The (11-20) facet of rhombohedral ordered AlP0.4As0.2Sb0.4 (space group R3m) (film thickness 8.2 Å) was studied in r2SCAN meta-GGA, where its surface formation energy equals 0.67 J m⁻².
The (010) facet of orthorhombic lithium zirconate (space group Cmmm) (film thickness 9.5 Å) was studied in HSE06 hybrid DFT, where its electron affinity equals 1.66 eV.
Within r2SCAN meta-GGA, Ag substituting for Pt in PtNiAl2 (space group I-4m2) (1 in 9) is found to have a N(E) within ~0.4 eV of E_F of 0.234 states/eV per atom.
Within DFT-LDA, orthorhombic Cl3K2Tl (space group Immm) is found to have a volume of 29.0 Å³/atom.
Within r2SCAN meta-GGA, the point defect C_N (next to 6 Y) in trigonal N2ScY (space group P-3m1) (substituted fraction x = 1/24) is found to have an energy of substitution of 4.23 eV.
Within DFT-LDA, a nanosheet of rhombohedral As2SSe2 (space group R-3m) (2-layer slab) is found to have an electron affinity of 4.83 eV.
Within WC, the (110) facet of tetragonal Ag5Ti2 (space group I4/mmm) (film thickness 10.2 Å) is found to have a work function of 3.80 eV.
A slab cut parallel to the (110) plane of RuTa5W4 (≈9 Å thick, Ru → Co substitution at the outermost Ru sites) was studied in r2SCAN meta-GGA, where its N(E) within ~0.2 eV of E_F equals 0.786 states/eV per atom.
Within TM, the (010) surface of In2Al3PAs4 (space group Cm) (8.2 Å film) (remark: doubtful: it includes the strain energy of another functional's geometry) is found to have a surface formation energy of 0.73 J m⁻².
Within DFT (PBEsol), the (110) facet of orthorhombic AsHgSbSr2 (space group Cmc21) (film thickness 8.8 Å) is found to have a calculated band gap of 0.52 eV.
La3Rh2In3 (space group P-62m) was studied in HSEsol, where its N(E) within ~0.4 eV of E_F equals 0.575 states/eV per atom.
tetragonal NiPtW (space group I4mm) was studied in PET-OMat-S (machine-learned potential), where its volume equals 14.1 Å³/atom.